Calculated properties

Crystal & Space group & System & Functional & E_f (5 nm NP, from slabs relaxed by MLIP, not DFT) [eV/atom] \\
\hline
GdScO3 & Pnma & face: (1 0 1) & r2SCAN, with faces that a learned potential relaxed and DFT didn't & -3.642 \\